DFT results

## trigonal ScInAlN₃ [P3m1]
DFT-LDA results
calculated VBM–CBM gap: 1.5 eV